DFT-r2SCAN run on Zr3Co3Zn2Hg [Amm2] (remark: doubtful: the reference from which the result counts may be unsound) finished: ΔE_mix vs. P-62m ZrCoZn and P-62m ZrCoHg = -17.53 meV per atom